{"compound": "amorphous Al72Si28 oxynitride with 40% N", "method": "r2SCAN with HSE06's shift", "remark": "a learned potential made the glass", "computed E_Tauc [eV]": 4.865, "refractive index at 633 nm": 1.821}
{"compound": "amorphous Y62Nb38 oxide", "method": "r2SCAN with HSE06's shift", "remark": "a learned potential made the glass", "computed E_Tauc [eV]": 4.650, "refractive index at 633 nm": 2.074}
{"compound": "a-Si0.47B0.29Al0.16Ge0.08O1.78", "method": "r2SCAN with HSE06's shift", "remark": "a learned potential made the glass", "computed E_Tauc [eV]": 6.182, "refractive index at 633 nm": 1.493}
{"compound": "amorphous aluminum silicon oxynitride (Al0.65Si0.35O1.505N0.113)", "method": "r2SCAN with HSE06's shift", "remark": "a learned potential made the glass", "computed E_Tauc [eV]": 5.867, "refractive index at 633 nm": 1.637}
{"compound": "amorphous silicon boron oxynitride (Si0.95B0.05O1.511N0.309)", "method": "r2SCAN with HSE06's shift", "remark": "a learned potential made the glass", "computed E_Tauc [eV]": 5.702, "refractive index at 633 nm": 1.547}
{"compound": "amorphous Si94B6 oxynitride with 76% N", "method": "r2SCAN with HSE06's shift", "remark": "a learned potential made the glass", "computed E_Tauc [eV]": 4.991, "refractive index at 633 nm": 1.917}
{"compound": "amorphous Hf74Ti18Si8 oxide", "method": "r2SCAN with HSE06's shift", "remark": "a learned potential made the glass", "computed E_Tauc [eV]": 4.314, "refractive index at 633 nm": 2.079}
{"compound": "amorphous Si86Na14 oxide", "method": "r2SCAN with HSE06's shift", "remark": "a learned potential made the glass", "computed E_Tauc [eV]": 7.043, "refractive index at 633 nm": 1.471}
{"compound": "a-Ti0.35Te0.65Ox", "method": "r2SCAN with HSE06's shift", "remark": "a learned potential made the glass", "computed E_Tauc [eV]": 3.593, "refractive index at 633 nm": 2.259}
{"compound": "a-Se0.56Sb0.3Ge0.07S0.07", "method": "r2SCAN with HSE06's shift", "remark": "a learned potential made the glass; this method failed a lab check: Tauc gap, between like materials", "computed E_Tauc [eV]": 1.550}
{"compound": "a-Al0.64Ti0.19Si0.11Zn0.06O1.62", "method": "r2SCAN with HSE06's shift", "remark": "a learned potential made the glass", "computed E_Tauc [eV]": 4.479, "refractive index at 633 nm": 1.803}
{"compound": "a-B0.58Si0.2Al0.16P0.06O1.66", "method": "r2SCAN with HSE06's shift", "remark": "a learned potential made the glass", "computed E_Tauc [eV]": 7.558, "refractive index at 633 nm": 1.483}